First-principles data

free-standing (001) slab of tetragonal (P42/nmc) Hf0.5Zr0.5O2 with 6 cation layers, indexed on a 3.6 × 3.6 × 5.2 Å cell, Hf and Zr in alternate planes, at +3% biaxial strain, bare, held to its symmetry by one-shot HSE06 on r2SCAN+rVV10 orbitals and geometries (remark: not checked against measurements) -> relative energy of the identically strained bulk counterpart (unstrained monoclinic P21/c bulk taken as zero) 241.0 meV per cation
vacuum-separated HfO2 (101) slab containing 8 cation planes and constructed from the non-centrosymmetric orthorhombic structure (space group Pca2_1), polar axis along c, under -3% biaxial strain, clean surfaces labeled by the as-cut polarization by HSE06 on r2SCAN+rVV10 geometries (remark: not checked against measurements) -> relative energy of the identically strained bulk counterpart (unstrained monoclinic P21/c bulk taken as zero) 160.3 meV per cation
vacuum-separated ZrO2 (110) slab containing 8 cation planes and constructed from the non-centrosymmetric orthorhombic structure (space group Pca2_1), polar axis ∥ c, biaxial strain ε = -3%, uncapped by PBEsol on r2SCAN+rVV10 geometries (remark: not checked against measurements) -> relative energy of the identically strained bulk counterpart (unstrained monoclinic P21/c bulk taken as zero) 118.5 meV per cation